Q: What does LDA give for Ga₂CS (P3m1)?
A: The Debye temperature (elastic) is 466.1 K.

Task: estimate the GGA-PBEsol result for ZrGeO₄ (zirconium germanate) (Cmmm).
Answer: Debye temperature (elastic) 646.6 K

Q: What does r²SCAN give for KSnP (P6₃mc)?
A: The Debye temperature (elastic) is 260.9 K.

Q: What does GGA-PBE give for YLaSi2O7 (C2)?
A: The Debye temperature (elastic) is 454.4 K.

Task: estimate the GGA-PBEsol result for NaCu7O4 (C2/m).
Answer: Debye temperature (elastic) 129.4 K

Q: What does MACE-MPA-0 (machine-learned potential) give for In₂Al₃PAs₄ (Cm)?
A: The Debye temperature (elastic) is 298.6 K.

Experimentally, SnS (Pnma) has a Debye temperature of 198 K (from elastic constants, ultrasonic pulse echo).
Q: What does rev-vdW-DF2 give for rock-salt SnS (Fm-3m)?
A: The Debye temperature (elastic) is 286.6 K.

Q: What does GGA-PBEsol give for Cd₃MgSe₃Te (P3m1)?
A: The Debye temperature (elastic) is 177.9 K.

In the lab, Ti (α, A3, P63/mmc) shows a Debye temperature of 415 K.
Task: estimate the CHGNet 0.3.0 (machine-learned potential) result for Ti (Fm-3m).
Answer: Debye temperature (elastic) 151.1 K

Task: estimate the GGA-PBE result for L12 Pd3Fe (Pm-3m).
Answer: Debye temperature (elastic) 345.5 K

Q: What does GGA-PBEsol give for VTiC₂ (P4/mmm)?
A: The Debye temperature (elastic) is 977.4 K.

Q: What does r2SCAN+D3(BJ) give for Cd₄SeTe₃ (Pmm2)?
A: The Debye temperature (elastic) is 163.5 K.

Task: estimate the GFN1-xTB (tight binding) result for Ga₅AlAs₆ (Cm).
Answer: Debye temperature (elastic) 283.8 K

Q: What does PET-MAD-S 1.6 (machine-learned potential) give for B₃AlP₂Sb₂ (Amm2)?
A: The Debye temperature (elastic) is 518.4 K.

Q: What does GGA-PBE give for In₃As₂Sb (Pm) (remark: doubtful)?
A: The Debye temperature (elastic) is 212.8 K.

Q: What does GGA-PBEsol give for KAgMnS₂ (I-4m2) (remark: not the ground state)?
A: The Debye temperature (elastic) is 217.2 K.